monoclinic HfO2 (P21/c), Lu on Hf's site next to S on O's site by HSE06 (remark: a level of Lu_Hf–S_O may be missing) → metastable (3+/4+) transition level above the valence band 0.52 eV, metastable (3+/4+) transition level below the conduction band 5.17 eV, metastable (2+/3+) triple donor level above the valence band 2.17 eV, metastable (2+/3+) triple donor level below the conduction band 3.52 eV, metastable (+/2+) double donor level above the valence band 1.23 eV, metastable (+/2+) double donor level below the conduction band 4.45 eV
orthorhombic phosphorus (Pmna, No. 53) by r2SCAN+rVV10 → monolayer thickness between outermost atomic centers 2.09 Å, interlayer spacing in the crystal 5.68 Å, closest atomic contact between neighboring layers 3.63 Å